Simulation summary

C14H17BrN2 (#4)
functional: r2SCAN meta-GGA
r2SCAN gap without the coupling: 3.93 eV

CsTaCl6 (C2/c)
functional: r2SCAN meta-GGA
r2SCAN gap without the coupling: 3.18 eV